Computed values

The band of the scissor of CH2 bonded to C and Si (one mode per cell) at the reacting site after the step Si-H* + Si(nPr)Cl3 → Si-Si(nPr)Cl2* + HCl on Si(100)-(2×1), with one H on each dimer atom (1.2 nm² cell) was studied in PBEsol (remark: not checked against measurements; the product may have lower forms), where its infrared intensity (per cell, field normal to the surface) equals 1.7 km/mol.